DFT results

1. LaPt<sub>4</sub> in I4/mmm: vdW-DF average DOS within approximately ±0.4 eV of the Fermi level 1.164 states/eV per atom
2. Co<sub>3</sub>Sn<sub>2</sub>Se<sub>2</sub> in R-3m: r2SCAN meta-GGA average DOS within approximately ±0.4 eV of the Fermi level 0.496 states/eV per atom, spin polarisation near the Fermi level -31.79 %, highest spin magnetic moment among all atomic sites 1.239 μ_B
3. rock-salt TiC in Fm-3m, chromium substituting for titanium (Cr<sub>Ti</sub>), with 3.7% chromium: MS-B86bl average DOS within approximately ±0.4 eV of the Fermi level 0.207 states/eV per atom
4. LuPtAl in Pnma, neutral Lu vacancy, 24-atom cell: r2SCAN meta-GGA average DOS within approximately ±0.4 eV of the Fermi level 0.424 states/eV per atom
5. rock-salt CrN in Fm-3m, Au substituting for Cr, 1 in 16: DFT (PBEsol) (remark: not the ground state) average DOS within approximately ±0.4 eV of the Fermi level 0.942 states/eV per atom, spin polarisation near the Fermi level 54.52 %, net magnetic moment of the simulation cell (spin only) 33.27 μ_B, highest spin magnetic moment among all atomic sites 2.087 μ_B
6. Nb<sub>5</sub>Si<sub>2</sub>P in Fmmm, neutral phosphorus-on-silicon antisite (P<sub>Si</sub>), 32-site supercell: r2SCAN+D3(BJ) average DOS within approximately ±0.4 eV of the Fermi level 0.499 states/eV per atom
7. Nb2Fe3Co in R-3m, Ru substituting for Fe, 1 in 12: HSE06 hybrid DFT average DOS within approximately ±0.4 eV of the Fermi level 0.563 states/eV per atom, spin polarisation near the Fermi level 40.04 %, net magnetic moment of the simulation cell (spin only) 41.98 μ_B, highest spin magnetic moment among all atomic sites 3.258 μ_B
8. Mo2Cr3Fe in R-3m, neutral Cr-on-Fe antisite, 24-atom cell: HSE06 hybrid DFT average DOS within approximately ±0.4 eV of the Fermi level 0.773 states/eV per atom
9. MgZrRuRh in P4mm, neutral zirconium-on-rhodium antisite (Zr<sub>Rh</sub>), 32-site supercell: HSE06 hybrid DFT average DOS within approximately ±0.4 eV of the Fermi level 0.335 states/eV per atom
10. Ca<sub>3</sub>ZnAl<sub>3</sub>Ge<sub>2</sub> in P31m: HSE06 hybrid DFT average DOS within approximately ±0.4 eV of the Fermi level 0.262 states/eV per atom
11. Sc<sub>4</sub>C<sub>2</sub>Bi in R-3m, tungsten substituting for scandium (W<sub>Sc</sub>) (site 2 of 2), with 25% tungsten: TM average DOS within approximately ±0.4 eV of the Fermi level 0.599 states/eV per atom
12. Sr<sub>8</sub>Sb<sub>5</sub>Te in I-4: DFT-LDA average DOS within approximately ±0.4 eV of the Fermi level 0.576 states/eV per atom
13. fluorite-type CoSi2 in Fm-3m, Rh substituting for Si, 1 in 16: WC average DOS within approximately ±0.4 eV of the Fermi level 0.359 states/eV per atom
14. Mg<sub>2</sub>Y<sub>3</sub>Ag in P4/mmm, neutral magnesium-on-yttrium antisite (Mg<sub>Y</sub>) (14-fold site), 24-site supercell: r2SCAN meta-GGA average DOS within approximately ±0.4 eV of the Fermi level 0.809 states/eV per atom
15. CaLa2Zn3 in P4/mmm: DFT (PBEsol) average DOS within approximately ±0.4 eV of the Fermi level 0.825 states/eV per atom
16. CaAg<sub>2</sub>In<sub>2</sub> in Fmmm, scandium substituting for calcium (Sc<sub>Ca</sub>), 1 in every 6 substituted: SOGGA11 average DOS within approximately ±0.4 eV of the Fermi level 0.435 states/eV per atom